Simulation summary

Within r2SCAN+rVV10, Ca2Ga2Se2S3 (P-3m1, trigonal) is found to have a bulk modulus of 39 GPa.

Within DFT (r2SCAN), Sc3Cu2Ga (P-3m1, trigonal) is found to have a bulk modulus of 93 GPa.

Within r2SCAN+rVV10, BaSrZnAs2 (Cmc2_1, orthorhombic) is found to have a bulk modulus of 45 GPa.

Within DFT (r2SCAN), RhPd3Sn4 (Pm, monoclinic) is found to have a bulk modulus of 119 GPa.

Y3AlN2 (P6_3/mmc, hexagonal) was studied in DFT (r2SCAN), where its bulk modulus equals 109 GPa.

Ca4Pt2Au (R-3m, rhombohedral) was studied in DFT (r2SCAN), where its bulk modulus equals 56 GPa.

Ba3MgSn3 (C2/m, monoclinic) was studied in DFT (r2SCAN), where its bulk modulus equals 32 GPa.

RuPSe (P2_1/c, monoclinic) was studied in DFT (r2SCAN), where its bulk modulus equals 164 GPa.

Within DFT (r2SCAN), Ba2AgIrO6 (Fm-3m, cubic) is found to have a bulk modulus of 104 GPa.

Ta3Rh2Ir (P4/mmm, tetragonal) was studied in DFT (r2SCAN), where its bulk modulus equals 269 GPa.

CoSc2IrO8 (Cmmm, orthorhombic) was studied in r2SCAN+U, where its bulk modulus equals 177 GPa.

MgHfPt2Sb2 (I-42d) was studied in DFT (r2SCAN), where its bulk modulus equals 123 GPa.

Within DFT (r2SCAN), YMn2Ga2C (P4/mmm, tetragonal) is found to have a bulk modulus of 115 GPa.

Within DFT (r2SCAN), Hf2Zr (Cmcm, orthorhombic) is found to have a bulk modulus of 106 GPa.

Within r2SCAN+U, Fe2CrO4 (P41) is found to have a bulk modulus of 196 GPa.

magnesium dinitrate (Pa-3, cubic) was studied in DFT (r2SCAN), where its bulk modulus equals 42 GPa.